Simulation summary

Within r2SCAN, BaSrTi2O6 [R3m] is found to have a magnetic moment of 0.00 Bohr magnetons per atom.